Calculated properties

Ba4Fe3Se10 (P21/c), (001) surface, ending in Se over Ba by r²SCAN+rVV10 → calculated gap at face 0.53 eV